Computed values

Q: What does PET-OMAD-S (machine-learned potential) give for WRu2Si (P4/mmm, No. 123)?
A: The energy of formation is -0.41 eV/atom.

Q: What does MACE-MPA-0 (machine-learned potential) give for InGa4P2As3 (I-4m2)?
A: The energy of formation is -0.34 eV/atom.

Task: estimate the LDA result for AlGaNP (P1, No. 1) (remark: doubtful: it includes the strain energy of another functional's geometry).
Answer: energy of formation -0.66 eV/atom

Q: What does GGA-PBEsol give for Sr3Ti2PbO9 (P-3m1, No. 164)?
A: The energy of formation is -2.74 eV/atom.

Task: estimate the r²SCAN result for La2YCuO6 (P2/m, No. 10).
Answer: energy of formation -2.97 eV/atom

Q: What does GGA-PBEsol give for LiBiTi2O6 (Pmm2)?
A: The energy of formation is -2.52 eV/atom.

Task: estimate the r²SCAN+rVV10 result for Co2NiSn4 (R-3m, No. 166).
Answer: energy of formation 0.00 eV/atom

Task: estimate the PET-MAD-S 1.6 (machine-learned potential) result for W3NbRh2 (Fmm2).
Answer: energy of formation 0.04 eV/atom

Q: What does GGA-PBEsol give for MgRh2Al (P4/mmm, No. 123)?
A: The energy of formation is -0.81 eV/atom.

Task: estimate the HSE result for Zr2ZnC (P6_3/mmc, No. 194) (remark: doubtful: it includes the strain energy of another functional's geometry).
Answer: energy of formation -0.61 eV/atom

Q: What does r²SCAN give for NbRuPtPd (Pmmm)?
A: The energy of formation is -0.45 eV/atom.

Q: What does optB88-vdW give for Ag2NaLiZn2Se4 (C222, No. 21)?
A: The energy of formation is -0.47 eV/atom.